First-principles data

## ZrWSe2Te2 (#156)
optB86b-vdW results
DOS near EF (about ±0.2 eV): 0.465 states/eV per atom

## Ta3Nb5N8 (#44), -1.2% uniaxial deformation along [001]
PET-OMAD-S (machine-learned potential) results
average volume per atom: 10.4 A^3/atom

## h-BN, -2.4% (0001) biaxial strain
non-SCC DFTB+LJ (tight binding) results
electron effective mass: 0.53 m₀

## hcp Ni (P63/mmc), -2.4% biaxial strain in the (11-20) plane
ADP (force field) results
lowest optical phonon frequency at Γ (imaginary shown as negative): 136.0 cm-1

## half-Heusler TaFeSb (#216), -1% (001) biaxial strain
HSE06 hybrid DFT results
remark: doubtful: the differences between the cells may be largely numerical noise or rounding
calculated min. direct gap: 2.453 eV

## CaTiMoO6 (P312), -2% uniaxial strain along [0001]
DFT (PBEsol) results
strain energy Es: 1.660 meV/atom
uniaxial normal stress (compression negative): -1.882 GPa

## Ga3P2N, sheet
r2SCAN meta-GGA results
IP: 5.12 eV

## HfZrS4 (#10), -2% (100) biaxial strain
PBE+D3(BJ) results
unit-cell parameter a: 5.783 Å
b-axis lattice constant: 3.550 Å
c lattice constant: 6.144 Å
crystal density: 5.240 g/cm^3
average distance from each atom to its closest neighbor: 2.528 Å
minimum first-shell distance around Hf: 2.524 Å

## α-GaAsO4 (#152), +3% (11-20) biaxial strain
MACE-MPA-0 (machine-learned potential) results
strain energy Es: 5.886 meV/atom
average of the two in-plane principal stresses (tension taken as positive): 2.013 GPa

## Ba2CaTi3O9 (#38), +0.75% (001) biaxial strain
DFT (PBEsol) results
orientationally averaged effective hole mass (harmonic average): 1.249 m₀

## MgZnSn2O6 (#146), lattice fixed to that of MgZnGe2O6
HSE06@PBE results
calculated min. direct gap: 4.785 eV

## Na2HgO2 (#139), +2.4% equibiaxial strain in (001), other strain components zero
DFT (PBE) results
strain energy Es: 3.861 meV/atom
average of the two in-plane principal stresses (tension taken as positive): 1.712 GPa

## NbReSi4 (#12), +1.6% (001) biaxial strain
DFT (PBE) results
maximum first-shell bond length around niobium: 2.684 Å
εzz (z normal to the (001) plane): -0.841 %

## Li5AgO2S (P4/mmm), +1.5% uniaxial strain along [100], other dimensions held
DFT (PBE) results
orientationally averaged effective hole mass (harmonic average): 1.143 m₀

## Pt8Ge3Si5 (#6)
r2SCAN meta-GGA results
minimum first-shell distance around Ge: 2.496 Å
maximum first-shell bond length around germanium: 2.949 Å

## Sc4Ni3O6F6 (#217)
PBE+U results
average volume per atom: 14.0 A^3/atom

## WMoSTe3 (P3m1), +1.2% biaxial strain in the (0001) plane
rev-vdW-DF2 results
unit-cell parameter a: 3.481 Å
c lattice constant: 13.54 Å
crystal density: 8.116 g/cm^3
average distance from each atom to its closest neighbor: 2.644 Å
minimum first-shell distance around Mo: 2.471 Å
maximum first-shell bond length around molybdenum: 2.741 Å

## HfZr5Au2Ag (#42), +3% (001) biaxial strain
r2SCAN meta-GGA results
average volume per atom: 21.4 A^3/atom

## MgAl2 (#63)
r2SCAN meta-GGA results
crystal density: 2.433 g/cm^3
average distance from each atom to its closest neighbor: 2.891 Å
unit-cell parameter a: 4.151 Å
b-axis lattice constant: 12.47 Å
c lattice constant: 4.127 Å
avg. NN distance at the Mg site (12 neighbors): 2.942 Å

## In2GaAlSb4 (#25)
r2SCAN+D3(BJ) results
average volume per atom: 31.6 A^3/atom

## Ga4TeSe2S (#156)
MACE-MPA-0+D3(BJ) (machine-learned potential) results
average volume per atom: 25.2 A^3/atom

## BaSrHf2O6 (Amm2), +2% biaxial strain in the (001) plane, other dimensions held
DFT-LDA results
remark: doubtful
orientationally averaged effective hole mass (harmonic average): 1.365 m₀

## Sr7CaTi8O24 (#221), +0.5% (111) biaxial strain
rigid-ion Morse (force field) results
strain energy Es: 0.701 meV/atom
average of the two in-plane principal stresses (tension taken as positive): 1.853 GPa

## MoWSe6 (#99)
DFT (PBE) results
average volume per atom: 37.7 A^3/atom